Calculated properties

We ran PBEsol on In2Ga3N5 (R-3m) and found that its crystal density is 7.916 g/cm³, its nearest-neighbor distance averaged over all atoms is 2.184 Å, its lattice constant a is 3.108 Å, its lattice constant c is 38.27 Å and its average Ga-site bond length (6 nearest neighbors) is 2.154 Å.

We ran PBEsol on Sr₂PbTiO₆ (I4/m) and found that its crystal density is 6.657 g/cm³, its nearest-neighbor distance averaged over all atoms is 2.094 Å, its lattice constant a is 5.651 Å, its lattice constant c is 8.223 Å and its closest interatomic contact involving lead is 2.154 Å.

We ran PBEsol on ZrNi₃Si₈ (C222) and found that its crystal density is 5.097 g/cm³, its nearest-neighbor distance averaged over all atoms is 2.460 Å, its lattice constant a is 4.755 Å, its lattice parameter b is 8.774 Å, its lattice constant c is 7.683 Å and its first-shell ⟨d⟩ at the Ni site is 2.736 Å.

In experiments on Sn (Fd-3m), the density is 5.75 g/cm³ (gray tin) and a = 6.489 Å (gray, 298 K). When diamond cubic tin is calculated with r2SCAN, the crystal density is 5.573 g/cm³, the nearest-neighbor distance averaged over all atoms is 2.843 Å, the lattice constant a is 6.565 Å and the average Sn-site bond length (4 nearest neighbors) is 2.843 Å.

We ran PBE on IrPd₃Si₄ (P4mm) and found that its crystal density is 9.044 g/cm³, its nearest-neighbor distance averaged over all atoms is 2.461 Å, its lattice constant a is 3.366 Å, its lattice constant c is 10.11 Å and its average Ir-site bond length (6 nearest neighbors) is 2.506 Å.

When ScH₂F (P4/mmm) is calculated with PBEsol, the crystal density is 1.828 g/cm³, the nearest-neighbor distance averaged over all atoms is 1.952 Å, the lattice constant a is 3.872 Å, the lattice constant c is 3.997 Å and the average Sc-site bond length (6 nearest neighbors) is 1.957 Å.

We ran PBE on Sr₆N₂BiAs (Fm3̄m) and found that its crystal density is 4.968 g/cm³, its nearest-neighbor distance averaged over all atoms is 2.811 Å, its lattice constant a is 10.38 Å and its average As-site bond length (12 nearest neighbors) is 3.672 Å.

We ran PBEsol on In₂Ga₂P₃Sb (Pm) and found that its crystal density is 4.946 g/cm³, its nearest-neighbor distance averaged over all atoms is 2.447 Å, its lattice constant a is 5.788 Å, its lattice parameter b is 4.087 Å, its lattice constant c is 8.285 Å and its ∠(a, c) of the conventional cell is 90.17 °.